Computed values

[r2SCAN-D4//ωB97X-D3(BJ)] the gas-phase dissociative electron attachment e⁻ + GeMe3(CH2Ph) → GeMe3 + CH2Ph⁻ (remark: not checked against measurements): thermochemical onset at 0 K = 1.89 eV
[RPBE] AlN (aluminium nitride) [P6_3mc], ordered alloy with B substituting for 1 of 4 Al atoms, B4 parent lattice, cell formula Al3BN4, cell symmetry P3m1, total charge 0, complete (0001) planes of B, [0001] tensile test under uniaxial stress conditions (remark: not checked against measurements; earlier instabilities weren't tested): ideal tensile strength (first maximum of the true stress) = 44.2 GPa, ε_eng at peak tensile stress = 15 %, Δσ_ideal/σ_ideal(pure host) = 24.4 %